{"formula": "clean Ru(0001)", "case": "surface Ru atom (bonded to 9 Ru, and to Cl of the adsorbate; level with the adsorbate-free surface's top heavy atom; one of 6 alike) beside reacted WCl5 (split into Cl3W (on Ru) and 2 × Cl (on Ru)), coverage 0.99 per nm²", "xc": "r2SCAN on r2SCAN+rVV10 geometries", "remark": "other products may be lower", "ground-state q_Bader(Ru) [e]": 0.08, "atoms-in-molecules (AIM) charge on Ru with the core vacancy present and its charge counted [e]": -0.20, "initial-state ΔBE(Ru 3d5/2) range across like atoms (max − min) [eV]": 0.12}
{"formula": "ruthenium monoaluminide (RuAl)", "sg": "Pm-3m", "xc": "r2SCAN meta-GGA", "Bader charge of Ru (on the site beside 8 Al and 6 Ru) [e]": -2.05, "Bader charge of Al (on the site beside 8 Ru and 6 Al) [e]": 2.05}